First-principles data

crystal  space group  system  method  result
Co3Si  P63/mmc  +2.4% uniaxial strain along [0001]  GFN1-xTB (tight binding)  energy difference ΔE with respect to the unstrained lattice 6.287 meV/atom; uniaxial stress (+ tensile, − compressive) 6.905 GPa
orthorhombic Ga3PAsSb  C2221  -  PBEsol  theoretical min. direct gap 0.542 eV